Q: What does HISS+SOC give for the (010) facet of bismuth indium sulfide BiIn$_{3}$S$_{6}$ (P2$_{1}$/m) (7.7 Å thick layer)?
A: The ionization energy is 7.03 eV.

Task: estimate the DFT-PBEsol result for the (10$\bar{1}$0) facet of magnesium cadmium zinc sulfide MgCdZnS$_{3}$ (P6$_{3}$mc) (3.4 Å thick layer).
Answer: ionization energy 5.04 eV

Task: estimate the HLE17 result for the (100) facet of AuAsO$_{3}$ (C2/m) (4.8 Å thick layer).
Answer: ionization energy 8.07 eV

Q: What does hybrid DFT (HSE06) give for the (101) surface of ZrGeO4 (I41/a) (4.4 Å film)?
A: The ionization energy is 8.10 eV.

Task: estimate the hybrid DFT (HSE06) result for the (001) facet of ordered Sr$_{0.8}$Ca$_{0.2}$O (I4/m) (10.1 Å thick layer).
Answer: ionization energy 4.44 eV

Task: estimate the HISS result for the (010) surface of Bi3InTe6 (Cmc21) (7.6 Å film).
Answer: ionization energy 5.80 eV

Task: estimate the r²SCAN+D3(BJ) result for a two-dimensional (2D) nanosheet of O1 S1 Sb2 Se1 (C2/m, No. 12) (1-layer slab).
Answer: ionization energy 5.37 eV

Q: What does BEEF-vdW give for the (11$\bar{2}$0) facet of CaCdPH (P6$_{3}$mc) (10.5 Å thick layer)?
A: The ionization energy is 4.60 eV.

Task: estimate the hybrid DFT (HSE06) result for the (110) facet of B$_{2}$NP (Pmc2$_{1}$) (7.5 Å thick layer).
Answer: ionization energy 5.69 eV

Q: What does DFT (r2SCAN) give for the (11$\bar{2}$0) facet of lanthanum palladium nickel antimonide La$_{2}$PdNiSb$_{2}$ (P$\bar{6}$m2) (9.0 Å thick layer)?
A: The ionization energy is 3.89 eV.

Q: What does DFT (r2SCAN) give for the (010) facet of calcium bismuth oxide CaBi$_{2}$O$_{4}$ (Fdd2) (8.9 Å thick layer)?
A: The ionization energy is 5.06 eV.

Task: estimate the r²SCAN+D3(BJ) result for a sheet of alpha-MgCl2 (R-3m) (4 layers).
Answer: ionization energy 8.43 eV

Task: estimate the hybrid DFT (HSE06) result for a two-dimensional (2D) nanosheet of ordered In$_{0.5}$Ga$_{0.5}$S$_{0.5}$Te$_{0.5}$ (remark: doubtful).
Answer: ionization energy 6.50 eV

Q: What does rVV10 give for a two-dimensional (2D) nanosheet of calcium bismuth sulfide CaBi$_{2}$S$_{4}$ (R$\bar{3}$m) (1L nanosheet)?
A: The ionization energy is 6.68 eV.

Task: estimate the DFT (r2SCAN) result for the (11-20) surface of Lu2Te3 (R-3) (7.3 Å film).
Answer: ionization energy 5.31 eV

Task: estimate the hybrid DFT (HSE06) result for the (100) facet of cesium thallium chloride Cs$_{2}$TlCl$_{5}$ (I4mm) (19.3 Å thick layer).
Answer: ionization energy 7.99 eV